Calculated properties

When RhAl (CsCl prototype), Σ3 (112)[1-10] symmetric tilt grain boundary, P on Al site (one solute per 0.87 nm² of boundary area) is calculated with RPBE (remark: not checked against measurements), the lowest segregation energy, referenced to a substitutional site in bulk RhAl (negative values favour segregation) is -0.86 eV. When interstitial B at the coincidence interface of RuAl(110) with Ta-terminated WC-type TaN(0001) (one solute atom per 1.51 nm², matched at 6:10 surface cells, rotated by 24.7°, TaN strained by 1.6% and -0.5%) is calculated with RPBE (remark: not checked against measurements; an idealized interface, with no sites tried inside the TaN), the segregation energy for the energetically preferred site, interstitial solute in bulk RuAl as reference (negative = stable segregation) is -0.75 eV. We ran HSE06 (partly with r2SCAN force constants) + T-matrix and Boltzmann transport on the point defect C<sub>P</sub> in cubic aluminum monophosphide (charge state -1, free-carrier scattering neglected, defect concentration 1 × 10²⁰ cm⁻³) (remark: the same calculation in r2SCAN missed its lab check on dopants that give free carriers) and found that its LTC at room temperature with the defect modelled solely by its mass difference ΔM is 90.5 W/m-K. When migration of the Ca<sub>Ga</sub>–Vac<sub>Ga</sub> pair in gallium mononitride (path: the lowest for long-range travel within one plane, charge -4) is calculated with DFT-HSE06 (remark: the pair may not be bound; a rival form or path lies close; not checked against measurements), the migration volume ΔV<sub>m</sub> = ∂E<sub>m</sub>/∂P is -2.9 Å3, the dE_m/dε for in-plane biaxial strain, (001) plane (ε > 0 in tension) is 44 meV/%, the smallest signed change in migration barrier per unit tensile strain over all orientations, uniaxial stress along [100] is -71 meV/% and the upper limit over orientations of the slope of hopping barrier versus tensile strain, uniaxial loading along [100] is 124 meV/%. We ran PBE0-D3(BJ)//ωB97X-D3(BJ) on the gas-phase EI fragmentation pathway HfCl<sub>4</sub>(NH<sub>3</sub>) + e⁻ → HfCl<sub>3</sub>(NH<sub>3</sub>) + Cl⁺ + 2e⁻ (remark: not checked against measurements) and found that its thermodynamic energy threshold E<sub>thr</sub> at 0 K is 18.09 eV. When interstitial H near the interface of amorphous HfO2 on amorphous Al2O3 (4.6 Å into the amorphous Al2O3 from interface 2, bonded to 1 O at charge +1, bonded to 2 Al at charge -1, Fermi level at the VBM of amorphous HfO2, against H2 molecules) is calculated with HISS (remark: one site in one model; not checked against measurements), the ΔH<sub>f</sub> (q = +1) is -3.38 eV, the ΔH<sub>f</sub> (q = 0) is 2.56 eV and the ΔH<sub>f</sub> (q = -1) is 5.31 eV. We ran RPBE + dilute-defect thermodynamics on the point defect Al<sub>Lu</sub> in Al<sub>2</sub>Lu (space group Fd-3m, #227) (remark: not checked against measurements) and found that its effective defect formation energy in the stoichiometric compound at low temperature is 1.47 eV. When the reaction cyclo[C(CH3)CH2CH2CHCH]* → MeCpH* + H* on Rh(211) (MeCpH: 1-methylcyclopentadiene) is calculated with harmonic transition-state theory on r2SCAN+rVV10//rev-vdW-DF2 (remark: the same calculation in rev-vdW-DF2 missed its lab check on barriers; the slab's lower magnetic state isn't used), the log10 of the rate constant of the forward reaction in s⁻¹ at 200 °C is 11.8, the log10 of the rate constant of the forward reaction in s⁻¹ at 300 °C is 11.9, the log10 of the rate constant of the forward reaction in s⁻¹ at 400 °C is 12.0 and the log10 of the backward rate constant in site⁻¹ s⁻¹ at 300 °C and unit coverages is 6.6.